Calculations on substitutional As on the Ge site (AsGe) in orthorhombic GeOSr$_3$ [Imma, No. 74] (1 in 8) with LDA (remark: doubtful: it includes the strain energy of another functional's geometry) yield a substitutional energy of -0.79 eV.